Calculated properties

When diethyl disulfide adsorbed on OH-terminated amorphous SiO₂ (4.1 OH nm⁻²) (in-plane cell area 1.45 nm²) is calculated with transition-state theory on ωB97M-V//r2SCAN+rVV10 (remark: not checked against measurements; one patch of a glass that a learned potential made; the slab has a lower form), the Arrhenius activation energy of molecular desorption at 250 °C is 0.94 eV, the common logarithm of k_des in s⁻¹ for the molecularly adsorbed species leaving intact at 150 °C is 5.7, the common logarithm of k_des in s⁻¹ for the molecularly adsorbed species leaving intact at 250 °C is 7.9, the common logarithm of k_des in s⁻¹ for the molecularly adsorbed species leaving intact at 350 °C is 9.3 and the common logarithm of k_des in s⁻¹ for the molecularly adsorbed species leaving intact at 450 °C is 10.3.